Computed values

According to HSE06, AsIrTe (Pmn21) has a calculated bandgap of 0.63 eV.

At the r2SCAN level, the In_Al defect (next to 6 Al, 3 Co, 2 Ni and 3 Rh) in Al3CoNiRh (P3m1) (dopant: In, 16.7%) shows a density of states within about 0.4 eV of the Fermi energy of 0.311 states/eV per atom, a spin polarisation of the electronic states near the Fermi level of 19.55 % and a largest on-site spin moment of 1.234 μB.